Simulation summary

Within GGA-PBEsol, Ni9Hf7Ti2 (Cm) is found to have a cell volume per atom of 15 A^3/atom.
tetragonal V$_5$Cr$_4$Ni (#123) was studied in r²SCAN, where its DOS within ~0.2 eV of E$_F$ equals 0.985 states/eV per atom.